Calculated properties

At the r²SCAN level, a neutral I-on-Na antisite (I_Na) in NaIn2GaI4 (P2/m, #10) (supercell size: 32 atoms, reference: pure elements) (remark: doubtful: it includes the strain energy of another functional's geometry) shows an E_form of 3.37 eV.
At the AM05 level, the (0001) surface of YF3 (P-3c1) (10.4 Å film) (remark: doubtful: it includes the strain energy of another functional's geometry) shows a surface formation energy of 0.50 J m-2.
At the HSE06 level, a (10-10) film of La3IrNi2Zn3 (about 12 Å thick (on the ordered crystal's own axes)) shows a work function of 2.60 eV.
According to PBEsol+D3, the (100) facet of Hg3SeTe2 (I-4m2, #119) (6.8 Å slab) has an electron affinity of 4.14 eV.